According to DFT (PBEsol), Mg4Pb4S7Se in No. 8 (+1% biaxial strain in the (100) plane, other dimensions held) has a mean nearest-neighbor separation of 2.577 angstrom, a minimum distance from Mg to its nearest neighbors of 2.447 angstrom and a distance from Mg to its farthest first-shell neighbor of 2.657 angstrom.
At the DFT (PBE) level, CrMo2N4Nb in No. 10 (+3% biaxial strain in the (100) plane, other dimensions held) (remark: doubtful) shows a mean nearest-neighbor separation of 2.176 angstrom, a minimum distance from Cr to its nearest neighbors of 2.157 angstrom and a distance from Cr to its farthest first-shell neighbor of 2.158 angstrom.
At the r2SCAN meta-GGA level, a sheet of TiF3 (+1% biaxial strain in its plane) shows a mean nearest-neighbor separation of 1.994 angstrom, a distance between the outermost atomic planes of 2.019 angstrom, a minimum distance from F to its nearest neighbors of 1.994 angstrom and a distance from F to its farthest first-shell neighbor of 1.994 angstrom.
At the DFT (PBEsol) level, fluorite cadmium(II) fluoride in No. 225 (-4.5% uniaxial strain along [110], other dimensions held) shows a mean nearest-neighbor separation of 2.280 angstrom, a minimum distance from F to its nearest neighbors of 2.280 angstrom and a distance from F to its farthest first-shell neighbor of 2.324 angstrom.
At the DFT (PBEsol) level, tetragonal BaO2 in I4/mmm (+2% uniaxial strain along [100], other dimensions held) shows a mean nearest-neighbor separation of 1.865 angstrom, a minimum distance from O to its nearest neighbors of 1.479 angstrom and a distance from O to its farthest first-shell neighbor of 1.479 angstrom.
At the r2SCAN meta-GGA level, NNb2Si in No. 123 (+1.5% shear strain between [110] and [001]) shows a mean nearest-neighbor separation of 2.390 angstrom, a minimum distance from Si to its nearest neighbors of 2.390 angstrom and a distance from Si to its farthest first-shell neighbor of 2.430 angstrom.
According to DFT (PBEsol), GeSSnTe in No. 160 (-3.6% biaxial strain in the (0001) plane, other dimensions held) has a mean nearest-neighbor separation of 2.749 angstrom, a minimum distance from Sn to its nearest neighbors of 2.709 angstrom and a distance from Sn to its farthest first-shell neighbor of 2.709 angstrom.
At the DFT (PBEsol) level, BaO6SrZr2 in No. 38 (+1% biaxial strain in the (001) plane, other dimensions held) shows a mean nearest-neighbor separation of 2.222 angstrom, a minimum distance from Zr to its nearest neighbors of 2.070 angstrom and a distance from Zr to its farthest first-shell neighbor of 2.127 angstrom.
According to DFT (PBEsol), MgO2Zn in No. 26 (+1.5% shear strain between [001] and [100]) has a mean nearest-neighbor separation of 1.967 angstrom, a minimum distance from O to its nearest neighbors of 1.961 angstrom and a distance from O to its farthest first-shell neighbor of 1.988 angstrom.
According to DFT (PBE), Ir3Ta in No. 221 (on the lattice of FeIr3) has a mean nearest-neighbor separation of 2.705 angstrom and a Ta-site bond length averaged over the 12 nearest neighbours of 2.705 angstrom.
According to DFT (PBEsol), LiSrGaP2 in I-4m2 (+2% uniaxial strain along [110], other dimensions held) has a mean nearest-neighbor separation of 2.612 angstrom, a minimum distance from Sr to its nearest neighbors of 3.235 angstrom and a distance from Sr to its farthest first-shell neighbor of 3.281 angstrom.
According to r2SCAN meta-GGA, Co7Ni in No. 25 (+1.5% biaxial strain in the (001) plane, other dimensions held) has a mean nearest-neighbor separation of 2.475 angstrom, a minimum distance from Ni to its nearest neighbors of 2.480 angstrom and a distance from Ni to its farthest first-shell neighbor of 2.511 angstrom.